Computed values

Q: What does optB88-vdW//rev-vdW-DF2 give for the elementary step O2* → 2O* on the W(110) surface (remark: the same calculation in rev-vdW-DF2 missed its lab check; it probably has a faster way to split; the saddle is mainly another motion than the bond's breaking)?
A: The activation barrier from the adsorbed reactant is 0.10 eV and the energy of the transition state relative to the gas-phase reactant is -1.55 eV.

Q: What does rev-vdW-DF2 give for atomic S on the Si-terminated tetragonal MoSi2(112) surface (1.2 S atoms/nm², most stable site)?
A: The height of S above the clean surface's top atoms is 1.06 Å, the distance from S to the nearest Si is 2.18 Å, the distance from S to the nearest Mo is 2.57 Å and the Bader charge of S is -1.12 e.

Task: estimate the rev-vdW-DF2 result for O in place of one Al atom 2.9 Å below the Al-terminated NiAl(100) surface (O relaxes off the site) (remark: run without spin, though it may be magnetic; metastable, as a structure with a displaced host atom lies lower).
Answer: height of O above the clean surface's top atoms -2.48 Å, displacement of O from the lattice site 1.57 Å, distance from O to the nearest Al 1.87 Å, distance from O to the nearest Ni 2.07 Å, Bader charge of O -1.59 e and largest displacement of a host atom 1.13 Å

Task: estimate the LAK with a full core hole on r²SCAN geometries result for an O atom (of a hydroxyl; neighbours In at 2.11 Å (which has 5 O), In at 2.15 Å (5 O); H at 0.990 Å; 0.99 Å from the defect) at interstitial H (charge +1; as a hydroxyl; nearest metals In at 2.6 Å, In at 2.6 Å, In at 2.7 Å, In at 3.2 Å and In at 3.5 Å) in amorphous In-Ga-Zn oxide (In:Ga:Zn = 4:1:1) (1 eV broadening, energy scale calibrated to ZnO's measured peak) (remark: not checked against measurements; a learned potential made the glass; the structure isn't a minimum in HSE06).
Answer: peak cross-section of the O K-edge absorption (1st of 2 peaks) 1.26 Mb and peak cross-section of the O K-edge absorption (2nd of 2 peaks) 0.40 Mb

Task: estimate the transition-state theory on optB88-vdW//r²SCAN+rVV10 result for the reaction O-H* + MoOCl4 → O-MoOCl3* + HCl at a full inhibitor layer of bis(dimethylamino)dimethylsilane (bound by SiMe2(NMe2)2 + H* → SiC4H12N* + C2H7N; 1.8 per nm²) on amorphous Al2O3 with 7.2 OH per 100 Å² of surface (1.11 nm² cell, gas at 10 Pa) (remark: not checked against measurements; from a constrained structure, not a true saddle; one patch of a glass that a learned potential made; the products lie above the transition state; the slab has a lower form; with estimated vibrations).
Answer: log10 of the net rate per site in s⁻¹, ignoring competing reactions (250 °C) 4.2, log10 of the net rate per site in s⁻¹, ignoring competing reactions (400 °C) 4.0 and log10 of the net rate per site in s⁻¹, ignoring competing reactions (550 °C) 3.8

Task: estimate the RPBE result for fcc Rh symmetric tilt Σ5 (310)/[001] GB with Cl solute (one solute atom per 0.91 nm²) (remark: the same calculation in r2SCAN missed its lab check).
Answer: segregation energy from a substitutional site in bulk Rh (negative if bound) (most stable site) -1.46 eV

Q: What does r²SCAN-D4//ωB97X-D3(BJ) give for the gas-phase dissociative electron attachment e⁻ + Mg(vinyl)Cl → MgCl + C2H3⁻ (remark: not checked against measurements)?
A: The thermochemical threshold energy at 0 K is 2.28 eV.

Q: What does ωB97M-V/SMD//B3LYP-D4 give for aqueous-phase Si–O bond scission by H3PO4 + H3O⁺ in the SiO2 model cluster Si(OH)F2-OSiH3 (3 further explicit waters, etchant at 1 mol/L, its parts already together, associative path) (remark: this method missed its lab check)?
A: The Gibbs energy of the reactant complex relative to the separated reactants (25 °C) is 20.6 kJ/mol, the Gibbs energy of the first transition state relative to the separated reactants (Si-O forms, 25 °C) is 34.0 kJ/mol, the Gibbs energy of the first intermediate relative to the separated reactants (adduct, 25 °C) is 26.3 kJ/mol, the Gibbs energy of the second transition state relative to the separated reactants (H transfer, 25 °C) is 53.5 kJ/mol, the Gibbs energy of the second intermediate relative to the separated reactants (adduct, 25 °C) is 52.5 kJ/mol and the Gibbs energy of the third transition state relative to the separated reactants (Si-O breaks, 25 °C) is 55.9 kJ/mol.

Task: estimate the r²SCAN with semicore states result for an O atom (bonded to 2 Ga and 1 Zn at 1.84 to 2.03 Å) in amorphous 1:3:2 indium-gallium-zinc oxide (defect-free, quenched sample 5) (remark: such values missed their lab check; a learned potential made the glass).
Answer: quadrupole coupling C_Q of ¹⁷O 3.77 MHz

Q: What does DFT-r2SCAN give for Gd-substituted GaN in the layered hexagonal phase, kept flat, with Gd at 16.7% cation-site occupancy (clamped to the wurtzite phase's (0001) plane at +1% biaxial strain, one quasi-random Ga40Gd8N48 cell) (remark: not checked against measurements)?
A: The energy relative to the wurtzite film is 412.7 meV per formula unit.

Task: estimate the DFT-HSE06 result for a Zn interstitial defect (Zn_i) in silicon-I (in the lowest form on its migration path) (remark: the same calculation in r2SCAN missed its lab check).
Answer: isotropic principal value of the elastic dipole (positive if it expands the crystal) (charge 0) 6.3 eV

Q: What does scalar-relativistic MP2 give for a pair of neutral Cd and Pt atoms in vacuum (lowest electronic state found, relative to the separate atoms) (remark: not checked against measurements; lacks spin-orbit coupling, which matters here; less sure, as one determinant describes the pair poorly)?
A: The interaction energy (2.2 Å apart) is -1.003 eV and the interaction energy (2.4 Å apart) is -1.325 eV.